r2SCAN predicts that rhombohedral K<sub>3</sub>(CO<sub>3</sub>)F (#160) has a magnetization M of 0.00 μB/atom. r2SCAN gives Nb2MoC3 (P63/mmc) a magnetization M of 0.00 μB/atom. r2SCAN predicts that monoclinic RbGaSe<sub>2</sub> (#12) has a magnetization M of 0.00 μB/atom. r2SCAN predicts that Bi2Te (P-3m1) has a magnetization M of 0.00 μB/atom. r²SCAN+rVV10 predicts that monoclinic HgCdCr<sub>2</sub>O<sub>8</sub> (#12) has a magnetization M of 0.00 μB/atom. r²SCAN+rVV10 predicts that monoclinic Ba<sub>2</sub>Cd<sub>2</sub>SbAs<sub>2</sub> (#12) has a magnetization M of 0.00 μB/atom. r2SCAN predicts that monoclinic NaAgSnO<sub>3</sub> (#12) has a magnetization M of 0.00 μB/atom. r2SCAN gives trigonal Bi<sub>2</sub>SeS<sub>2</sub> (#164) a magnetization M of 0.00 μB/atom. vdW-DF-cx gives Tl3(BH4)Cl2 (P3m1) a magnetization M of 0.00 μB/atom. PBE gives hexagonal CuAsTe<sub>2</sub> (#186) a magnetization M of 0.00 μB/atom. HSE06+D3 gives trigonal CuSbPoI<sub>2</sub> (#156) a magnetization M of 0.00 μB/atom. r2SCAN gives hexagonal Zr<sub>3</sub>SiC<sub>2</sub> (#194) a magnetization M of 0.00 μB/atom. r²SCAN+rVV10 predicts that BeAlF5 (C2/c) has a magnetization M of 0.00 μB/atom. r2SCAN gives Sr3MgNb2O9 (P-3m1) a magnetization M of 0.00 μB/atom. r²SCAN+rVV10 gives rhombohedral NaLaSe<sub>2</sub> (#166) a magnetization M of 0.00 μB/atom. r²SCAN+rVV10 predicts that orthorhombic CdIBr (#59) has a magnetization M of 0.00 μB/atom. r2SCAN gives tetragonal Pd<sub>5</sub>HgSb (#123) a magnetization M of 0.00 μB/atom. r²SCAN+rVV10 predicts that monoclinic Cs<sub>2</sub>SnP<sub>2</sub> (#15) has a magnetization M of 0.00 μB/atom. r²SCAN+rVV10 predicts that cubic AgCdSb (#216) has a magnetization M of 0.00 μB/atom. r2SCAN gives monoclinic TlSbSe<sub>2</sub> (#15) a magnetization M of 0.00 μB/atom. r2SCAN predicts that CaHg2Cd3 (P6/mmm) has a magnetization M of 0.00 μB/atom. r²SCAN+rVV10 predicts that orthorhombic BaTh2Se6 (barium thorium selenide) (Immm) has a magnetization M of 0.00 μB/atom. r2SCAN gives monoclinic BePO<sub>2</sub>N (#9) a magnetization M of 0.00 μB/atom. r2SCAN gives La2Mg3P4 (P63/mmc) a magnetization M of 0.00 μB/atom. r²SCAN+rVV10 predicts that Cs3OBr (P63/mmc) has a magnetization M of 0.00 μB/atom. r²SCAN+D4 predicts that trigonal Cd<sub>2</sub>SCl<sub>2</sub> (#156) has a magnetization M of 0.00 μB/atom. r2SCAN predicts that orthorhombic LiAgF<sub>4</sub> (#72) has a magnetization M of 0.00 μB/atom. r2SCAN predicts that orthorhombic LaAc<sub>3</sub>Ni<sub>2</sub>Pd<sub>2</sub> (#25) has a magnetization M of 0.00 μB/atom. r2SCAN gives rhombohedral KCON (#167) a magnetization M of 0.00 μB/atom. r2SCAN predicts that Al(OH)3 (P212121) has a magnetization M of 0.00 μB/atom. PBEsol gives cubic LuThRh<sub>6</sub> (#225) a magnetization M of 0.00 μB/atom. r²SCAN+rVV10 gives K2SbAsSe4 (C2) a magnetization M of 0.00 μB/atom.